First-principles data

Q: What does hybrid DFT (HSE06) give for threefold-coordinated oxygen vacancy in a 4 nm HfO₂ film on 3.85 nm of SiO₂?
A: The E_binding is 0.000 eV.